| formula | space group | system | theory | remark | E_vac − E_VBM [eV] |
|---|---|---|---|---|---|
| Al₂GaP₃(110) | #36 | 7.6 Å film | rMGGAC | doubtful: the run may have ended in a false, metastable or unconverged electronic or spin state | 6.20 |
| Zn₄HgTe₅(010) | #44 | 10.9 Å film | HSE06 | - | 5.47 |
| Al₃InAs₂Sb₂(112̄0) | #156 | 6.4 Å film | HSE06 | - | 5.44 |
| Al₂Ga₂NP₃(112̄0) | #156 | 3.7 Å film | HSE12 | - | 6.54 |
| Ga₂In₂Se₃Te | - | neutral Se monovacancy (VSe) (site 3 of 3) in a sheet, 32-atom cell | r2SCAN | doubtful | 5.71 |
| CaIr2O6 | P-31m | (10-11) surface, 13.2 Å film | r²SCAN+D3(BJ)-ATM | doubtful | 5.34 |
| AgLaCs₂I₆ | - | (101̄0)-oriented film, about 7 Å thick, with Br for the outermost I | r2SCAN | - | 5.36 |
| CdPb₂SeTe₂(010) | #44 | 9.3 Å film | HISS+SOC | doubtful: this k-mesh is coarse for a metal | 4.80 |